Computed values

Calculations on Sr2PdAlO6 (strontium palladium aluminum oxide) [I4/m] with r2SCAN yield a width of hyperbolic range of 0.00 eV and a mean interband ε2 from 800 to 2500 nm of 1.2.

Calculations on HfN [P63/mmc] with r2SCAN yield an electrons per atom (filled shells, Hf 5d) of 2.4, a band centre from the Fermi level (filled shells, Hf 5d) of -4.26 eV, an electrons per atom (filled shells, N 2p) of 4.1 and a band centre from the Fermi level (filled shells, N 2p) of -5.29 eV.